DFT results

## Sb2Te3 (space group Immm), (100) surface, 4.3 Å film
DFT-LDA results
remark: doubtful: it includes the strain energy of another functional's geometry
surface energy: 0.4 J/m2

## cobalt antimony sulfide(001) surface (space group P213, #198), 5.8 Å film
SevenNet-l3i5 (machine-learned potential) results
surface energy: 0.7 J/m2